Cs₂LiRhCl₆ (cesium lithium rhodium chloride) (P3̄m1), chlorine-site bromine (Br_Cl), 1 out of 18 / r2SCAN / substitution energy: 0.4 eV
cubic zinc dioxide, zinc-site arsenic (As_Zn), 1 out of 16 / PBEsol / substitution energy: 3.3 eV
LiCu2TaSe4 (P-42m), Hf substituting for Ta, 1 in 4 / r2SCAN / substitution energy: -0.2 eV
intermetallic RhIn₅ (Pmma), indium-site zinc (Zn_In) (site 1 of 4), 1 out of 20 / MACE-MPA-0 (machine-learned potential) / substitution energy: 0.0 eV